{"compound": "Be3CS", "space_group": "P3m1", "method": "PBE+D3(BJ)", "remark": "doubtful", "harmonic average of the effective mass of holes over crystal directions [mₑ]": 0.709}
{"compound": "strontiofluorite (SrF2)", "system": "+0.8% biaxial strain parallel to (110)", "method": "PBE+D3(BJ)", "remark": "doubtful", "harmonic average of the effective mass of holes over crystal directions [mₑ]": 2.148}
{"compound": "CdZn3Se4", "space_group": "Amm2", "method": "DFT (r2SCAN)", "harmonic average of the effective mass of holes over crystal directions [mₑ]": 0.273}
{"compound": "InGa2AlSe4", "space_group": "P3m1", "system": "-1% biaxial strain in the (0001) plane", "method": "PBE+D3(BJ)", "harmonic average of the effective mass of holes over crystal directions [mₑ]": 0.329, "elastic strain energy [meV atom⁻¹]": 1.777, "average in-plane stress (tensile positive) [GPa]": -1.052}